rhombohedral Zn4PtRh4Ge [R-3m, rhombohedral] by r2SCAN => energy to give off solid Zn 1.03 eV per Zn atom, mass that the first step gives off as Zn 13.9 %
orthorhombic NbTiMg2O5N [Pbca, orthorhombic] by r2SCAN => density 4.33 g/cm³, energy above competing phases 46 meV/atom, cohesive energy 6.12 eV/atom
Cr2Co3H6 [C2/m] by r2SCAN => bulk modulus 108 GPa
tetragonal CoLaSi [P4/nmm, tetragonal] by r2SCAN => gain of a spin spiral over the lowest collinear order 0.0 meV per magnetic atom, twist of the spin spiral 0 ° per nm, angle from collinear of the spiral's nearest spins that turn 0.00 °
monoclinic InBi3Te6 [P21/m, monoclinic] by r2SCAN+rVV10 => volume 35.5 Å³ per atom
monoclinic IrLi2TeSe5 [P21/c, monoclinic] by r2SCAN+rVV10 => volume 21.0 Å³ per atom
YCoHfN3 [C2/m] by r2SCAN => density 8.09 g/cm³, cohesive energy 6.13 eV/atom
wolframite-type MoMnO4 by r2SCAN => density 5.32 g/cm³, energy above competing phases -58 meV/atom, cohesive energy 5.53 eV/atom [observed: MoMnO4 (C2/m): density = 4.05 g/cm³]
Ta3W [P4/mmm], (104) surface by r2SCAN => work function 4.87 eV
rhombohedral ZrPbO3 [R3c, rhombohedral] by diffusion Monte Carlo on cohesion (with LDA's fixed nodes) => cohesive energy by diffusion Monte Carlo 6.16 eV per atom
BeB2O4 [I-4] by HSE06 => theoretical least direct gap 9.00 eV
orthorhombic Be2Cu2GeO5 [Cmc21, orthorhombic] by r2SCAN => net moment 0.00 μB per atom
trigonal ScCoNiZnO5 [P3m1, trigonal] by r2SCAN+U (remark: the magnetic order is undecided) => net moment 0.00 μB per atom
tetragonal CdPt2Ni [P4/mmm, tetragonal] by r2SCAN (remark: the magnetic order is undecided) => net moment 0.29 μB per atom
orthorhombic Sn2PbHg3NaK5 [Ama2, orthorhombic] by r2SCAN+rVV10 => energy of formation -0.29 eV per atom
AgCu2SbS4 [I-42m], (102) surface by r2SCAN+rVV10 => work function 5.61 eV